DFT-r2SCAN predicts that Rh4Al3GaGe2 in Cm, No. 8 has a density of states within about 0.4 eV of the Fermi energy of 0.399 states/eV per atom and a Rh2Ga2Ge–Rh2Al2Ge mixing energy (P-3m1 endmembers as reference) of -3.262 meV/atom.
DFT-r2SCAN gives the (010) facet of ZrNiGe in Pnma, No. 62 (film 5.8 angstroms in thickness) a specific surface energy of 2.2 J m-2.